According to transition-state theory with Eckart tunneling on CCSD(T)//ωB97X-D3(BJ), the reaction of TiBr4 with N2H4 to form Ti(NH2NH)Br3 and HBr in the gas phase (remark: the same calculation in ωB97M-V missed its lab check on rates; one step's saddle wasn't found in DFT; its basis overbinds saddles with such heavy atoms, so the barrier is probably too low) has a log10 of the rate constant in cm³ molecule⁻¹ s⁻¹ (100 °C, high-pressure limit) of -13.5, a log10 of the rate constant in cm³ molecule⁻¹ s⁻¹ (200 °C, high-pressure limit) of -13.6, a log10 of the rate constant in cm³ molecule⁻¹ s⁻¹ (300 °C, high-pressure limit) of -13.6 and a log10 of the rate constant in cm³ molecule⁻¹ s⁻¹ (400 °C, high-pressure limit) of -13.6.
At the transition-state theory on ωB97M-V//r2SCAN+rVV10 level, (1,3-cyclohexadiene)(p-cymene)ruthenium adsorbed on a full inhibitor layer of acetic acid (bound by AcOH + OH* → C2H3O2* + H2O; 0.7 per nm²) on methylated a-SiO2 slab modeling SiOCH, bearing 2.8 Si-CH3 groups and 1.4 OH groups per nm² (1.45 nm² cell, gas at 10 Pa) (remark: not checked against measurements; one patch of a glass that a learned potential made; the slab may have a lower form; with estimated vibrations) shows a log10 of the equilibrium fractional coverage by the intact molecule, ignoring reactions (250 °C) of -7.3.
At the detailed balance with unit sticking on optB88-vdW//rev-vdW-DF2 level, the CH3CH2OH adsorbate on Co(0001) (remark: the same calculation in rev-vdW-DF2 missed its lab check on binding energies) shows a log10 of the desorption rate constant in s⁻¹ (200 °C) of 9.4, a log10 of the desorption rate constant in s⁻¹ (300 °C) of 10.5 and a log10 of the desorption rate constant in s⁻¹ (400 °C) of 11.2.
According to ωB97X-D3(BJ), the transition state of the gas-phase reaction Al(CH3CH(CH3)O)(CH3)2 + Si(OCH3)(OSiH3)3 → Al(OSi(OSiH3)3)(CH3CH(CH3)O)(CH3) + C2H6 (singlet path; second reactant: a molecular model of a methoxy group; surface modeled: silica) has a magnitude of the imaginary frequency of 682 cm-1, a Al-C distance (additional bond between the two reactants) of 2.74 Å, a Al-C Mayer bond order (additional bond between the two reactants) of 0.19 and a total Hirshfeld charge on the first reactant's atoms of -0.05 e.
At the LAK on r2SCAN geometries level, a Zn atom (bonded to 4 O and 1 H; to 5 O without the defect; 1.68 Å from the defect) at an O vacancy holding two H (charge 0; as two H on metals; the missing O was bonded to 1 Ga and 3 Zn; nearest metals Ga at 1.9 Å, Zn at 2.0 Å, Zn at 2.0 Å, Zn at 2.3 Å and Ga at 3.4 Å) in amorphous indium gallium zinc oxide with an atomic ratio of In:Ga:Zn = 1:3:6 (remark: such values missed their lab check; a learned potential made the glass) shows a quadrupole coupling C_Q of ⁶⁷Zn of 18.8 MHz.
According to r2SCAN + harmonic transition-state theory, an O vacancy near the interface of amorphous HfO2 on amorphous SiO2 (1.5 Å into the amorphous SiO2 from interface 1, total charge +2, reaction: H in the O vacancy + H on a nearby anion → the vacancy + H2) (remark: one path at one site in one model; more than one step, with one saddle converged; only H's modes are counted; no tunnelling; not checked against measurements) has a kinetic isotope effect on the reverse rate, hydrogen over deuterium (at 125 °C) of 1.2 and a kinetic isotope effect on the reverse rate, hydrogen over deuterium (at 400 °C) of 1.5.
According to ωB97M-V//ωB97X-D3(BJ), the gas-phase dissociation NiOI⁺ (rearranged) → NiO + I⁺ (remark: not checked against measurements; includes a large, rough spin-orbit shift; spin-contaminated; lacks the spin-orbit correction) has a dissociation energy at 0 K of 3.75 eV.
According to DD-RSH-CAM + a hydrogenic model with r2SCAN's band mass, a zirconium-on-gallium substitution (ZrGa) in beta-Ga2O3 (on the 4i site with 6 O neighbours at a mean 2.00 Å) (remark: less sure for a partly filled d or f shell; the host's gap may be too wide; this method missed its lab check) has a transition level above valence band (+1/0) of 5.71 eV and a transition level below conduction band (+1/0) of 0.03 eV.
At the RPBE-D3//r2SCAN+rVV10 level, H2S on a clean germanium (100) surface, p(2×2) reconstruction with asymmetric (buckled) dimers (coverage 0.78 per nm², intact) (remark: the same calculation in r2SCAN+rVV10 missed its lab check) shows an adsorption energy (negative if bound) of -0.60 eV.
According to LAK on r2SCAN geometries, a Zn atom (bonded to 5 O; 2.61 Å from the defect) at interstitial H (charge -1; as a hydroxyl; nearest metals Zn at 2.5 Å, Zn at 2.6 Å, Ga at 2.7 Å, Zn at 2.8 Å and Ga at 3.2 Å) in a-InGaZnO4 cooled at a rate of 3 × 10¹² K/s (remark: such values missed their lab check; a learned potential made the glass; metals trap two of the electrons, and in HSE06 such forms are almost never as stable as charge +1; includes a lasting rearrangement of the glass; the sign means little, as η is near 1) has a quadrupole coupling C_Q of ⁶⁷Zn of 20.2 MHz.
At the transition-state theory on optB88-vdW//r2SCAN+rVV10 level, the reaction Hf(NMe2)4 → Hf(NMe2)3* + NMe2* (Hf(NMe2)4 = tetrakis(dimethylamido)hafnium) at a full inhibitor layer of ethanol (bound by EtOH → C2H5O* + ½ H2; 6.7 per nm²), less one molecule per cell, on clean tungsten (110) surface (1.48 nm² cell, gas at 10 Pa) (remark: not checked against measurements; from a constrained structure, not a true saddle; its electronic state is in doubt; the final products' energy is unknown; the reference layer relaxed to a lower form; with estimated vibrations) shows a log10 of the net rate per site in s⁻¹, ignoring competing reactions (150 °C) of -34.1, a log10 of the net rate per site in s⁻¹, ignoring competing reactions (250 °C) of -28.9 and a log10 of the net rate per site in s⁻¹, ignoring competing reactions (350 °C) of -25.4.
According to r²SCAN, an O atom (neighbours In at 2.08 Å (which has 5 O), In at 2.16 Å (5 O), In at 2.17 Å (7 O), In at 2.38 Å (7 O); 2.75 Å from the defect) at an O vacancy (charge +1; the missing O was bonded to 4 In; nearest metals In at 1.9 Å, In at 2.1 Å, In at 2.3 Å, In at 2.5 Å and Ga at 3.4 Å) in indium gallium oxide (amorphous, 2 In per 1 Ga) (remark: not checked against measurements; a learned potential made the glass; it may ionize in a larger cell; this form is never the stable one in HSE06) has an isotropic ¹⁷O hyperfine coupling of -35.4 MHz, a principal ¹⁷O hyperfine value (smallest in size) of -28.8 MHz, a principal ¹⁷O hyperfine value (middle in size) of -29.2 MHz and a principal ¹⁷O hyperfine value (largest in size) of -48.1 MHz.
At the r2SCAN+rVV10 level, a polar o-phase (Pca21) HfO2 (101) film with 8 layers of metal ions and vacuum on both sides (polar axis c, 1×2 cell, with 3 × (OH⁻ added on the positive face and H⁺ added on the negative face) per 73 Å² cell) (remark: not checked against measurements; sensitive to the arrangement of H; the k-mesh can miss a band edge) shows an ionisation energy (polarization's positive face) of 6.26 eV, an ionisation energy (polarization's negative face) of 5.43 eV, an electron affinity (polarization's positive face) of 2.48 eV, an electron affinity (polarization's negative face) of 1.65 eV and a computed band gap (counting any surface states) of 3.78 eV.
According to r2SCAN-D4//ωB97X-D3(BJ), gaseous Mo(NtBu)2H (name: bis(tert-butylimido)hydridomolybdenum) (remark: not checked against measurements; a ground state's spin is unsure) has an adiabatic electron affinity of 1.22 eV and an anion vertical detachment energy of 1.73 eV.
At the PBE0-D3(BJ) level, gaseous CH3OH shows a shortest C-H distance of 1.090 Å, a longest C-H distance of 1.10 Å, a C-O distance of 1.41 Å and a O-H distance of 0.96 Å.
At the DLPNO-CCSD(T)/CBS//B3LYP-D4 plus ωB97M-V/SMD solvation level, the aqueous oxidation of the Si-Si bond of Si(SiH3)(CH3)(OH)-SiH3 (a cluster model of silicon with carbon) by HO2⁻ (3 further explicit waters, etchant at 1 mol/L, multistep oxidation) (remark: this method missed its lab check; the change with temperature is unreliable) shows a log10 of the Eyring rate per bond in s⁻¹ (80 °C, 1 mol/L of etchant) of 6.4.
At the ωB97M-V/C-PCM//B3LYP-D4 level, the aqueous cleavage of the Ge-Ge bond of GeH2(GeH3)-GeH3 (a cluster model of germanium) by HF (3 further explicit waters, etchant at 1 mol/L, direct path with no adduct) (remark: this method missed its lab check; ωB97M-V's barriers for Ge and SiGe are far above those from measured etch rates) shows a Gibbs energy barrier at 25 °C (largest rise from the reactants or any minimum reached first) of 172.4 kJ/mol and a log10 of the Eyring rate per bond in s⁻¹ (25 °C, 1 mol/L of etchant) of -17.4.
At the ωB97M-V//ωB97X-D3(BJ) level, the gas-phase dissociative ionization e⁻ + WO2(NMe2) → WO(NMe2) + O⁺ + 2 e⁻ (remark: not checked against measurements) shows a thermochemical threshold energy at 0 K of 21.23 eV.
According to HSE, Sn on Al's site in zinc-blende AlP in F-43m (remark: a further charge may be stable; this method missed its lab check) has a highest stable charge of 1 e and a lowest stable charge of 0.00 e.
At the rev-vdW-DF2//r2SCAN+rVV10 level, the reaction Ru(C6H6)(chd) → C12H13Ru* + H* (by C-H scission; Ru(C6H6)(chd) = (benzene)(1,3-cyclohexadiene)ruthenium) at a full inhibitor layer of bis(dimethylamino)dimethylsilane (bound by SiMe2(NMe2)2 → SiC6H17N2* + ½ H2; 1.9 per nm²) on bare Ru(0001) (1.57 nm² cell) (remark: not checked against measurements; an unconfirmed saddle; the inhibitors move aside, over an unknown barrier) shows a transition-state energy (relative to the separated reactants) of 0.43 eV, an activation barrier (from the adsorbed state) of 1.07 eV and a shift of the transition-state energy by the inhibitor (inhibited less uninhibited surface, each at its best site) of 3.05 eV.
According to rev-vdW-DF2//r2SCAN+rVV10, the reaction InI* + F* + SiI4(g) → InI2* + SiFI3(g) at a top In atom (originally bonded to 3 O and 3 F) on F-terminated bixbyite In2O3(111) (3.4 F nm⁻²) (1.78 nm² cell) (remark: not checked against measurements; a state may be metastable) has a reaction energy of the ligand's uptake of -0.87 eV.
At the ωB97M-V/SMD//B3LYP-D4 with no outer waters level, the aqueous conversion of [Cu(NH3)(H2O)4]²⁺ (square pyramidal, doublet) to [Cu(NH3)(H2O)3]²⁺ (square planar, doublet) (balanced by liquid water) (remark: not checked against measurements) shows a standard Gibbs energy change at 25 °C of 16.9 kJ/mol.
According to r2SCAN+rVV10 on r2SCAN geometries, an Ir-atom interstitial in amorphous SiCN:H film material with hydrogen concentration of 39 at.% (charge +1, Fermi level at mid-gap, mean over cells' lowest sites) (remark: not checked against measurements; the glass is a bond-switching model; the glass settled further in some cells) has a solution energy (against bulk Ir) of 2.27 eV and a solution energy (against a free Ir atom) of -5.30 eV.
At the PBE0-D3(BJ)//ωB97X-D3(BJ) level, the reactant complex of the gas-phase ligand exchange Ru(EtCp)(dmpd) + AlH3 → RuH(dmpd) + AlH2(EtCp) (singlet; dmpd: 2,4-dimethylpentadienyl) (remark: not checked against measurements) shows an enthalpy at 298 K relative to the separated reactants of -87.2 kJ/mol.
According to detailed balance with unit sticking on r2SCAN+rVV10//rev-vdW-DF2, the Mo2N(001) slab (β phase, Mo/N termination) with MoOBr3 adsorbed (remark: the same calculation in rev-vdW-DF2 missed its lab check on binding energies) has a log10 of the desorption rate constant in s⁻¹ (200 °C) of -44.5, a log10 of the desorption rate constant in s⁻¹ (300 °C) of -33.4 and a log10 of the desorption rate constant in s⁻¹ (400 °C) of -25.6.
According to r2SCAN + Boltzmann transport, hcp Re in P63/mmc (remark: the phonons aren't converged; the lattice has imaginary phonons at 295 K in one or more functionals) has a phonon-limited resistivity at 673 K (along a) of 40.8 μΩ cm, a phonon-limited resistivity at 673 K (along c) of 29.0 μΩ cm and a phonon-limited resistivity at 673 K (averaged over directions) of 35.9 μΩ cm.
According to r2SCAN + Boltzmann transport with a constant relaxation time, LiAg2Ge in Fm-3m (r2SCAN structure) (remark: this method missed its lab check on Hall coefficients for a constant mean free path) has an ordinary weak-field Hall coefficient at 295 K (negative if electron-like) of 1.92 ×10⁻¹⁰ m³/C.
At the r2SCAN+rVV10 level, the reaction Si-N + H2 → Si-H + H-N of one molecule with one Si-N bond in hydrogenated silicon-rich silicon nitride (SRN, a-SiN:H, H atomic fraction 13%) represented by Si52N56H16 (at one 1.79 Å bond picked for a low product, with the attacked Si bonded to 3 N and 1 Si, and the leaving N to 3 Si at angles of 111° and 128° to the bond, with the molecule beside it, before it reacts) (remark: the glass is a bond-switching model) shows a Bader charge of the attacked Si of 1.92 e, a Bader charge of the leaving N of -2.28 e, a Bader charge of the molecule's attacking H of -0.04 e and a Bader charge of the transferred H of 0.02 e.
At the rev-vdW-DF2 level, the MnP-type RhSi(011) slab in which one Rh atom 0.5 Å below the Si-terminated surface is replaced by Sn (axes b < a < c, Sn relaxes off the site) shows a height of Sn above the clean surface's top atoms of 0.87 Å, a displacement of Sn from the lattice site of 1.50 Å, a distance from Sn to the nearest Rh of 2.74 Å, a distance from Sn to the nearest Si of 2.78 Å, a Bader charge of Sn of 0.47 e and a largest displacement of a host atom of 0.26 Å.
At the ωB97M-V//r2SCAN+rVV10 level, the ligand transfer F* + SiCl2(CH3)2 → Cl* + SiFCl(CH3)2, which hands Cl to a top Zr atom (originally bonded to 5 F and 3 O) on fluorinated monoclinic ZrO2(-111), with 18.0 F per nm² (1.33 nm² cell) (remark: r2SCAN+rVV10 missed its lab check on barriers; the product has a lower form; the starting site has a lower form; the surface is metastable, as it has a lower form) shows an overall barrier (largest rise from any state to a later one, desorption included) of 1.33 eV.
According to PBE0-D3(BJ)//ωB97X-D3(BJ), the H-loss channel forming Al(OH)2⁻ in DEA to gaseous AlH(OH)2 (remark: not checked against measurements) has a thermochemical threshold energy at 0 K of 2.12 eV.
At the LAK on r2SCAN geometries level, an H atom (neighbours Ga at 1.69 Å (which has 4 O), Ga at 1.71 Å (4 O); nearest O at 2.48 and 2.50 Å) at interstitial H (charge -1; as H on metal; nearest metals Ga at 1.7 Å, Ga at 1.7 Å, Ga at 2.8 Å, Ga at 3.1 Å and Zn at 3.3 Å) in amorphous indium gallium zinc oxide with an atomic ratio of In:Ga:Zn = 2:1:1 (remark: such values missed their lab check, which had only other elements; a learned potential made the glass; usually not the lowest form at this charge) shows a quadrupole coupling C_Q of ²H of 0.075 MHz and a field-gradient asymmetry η of 0.29.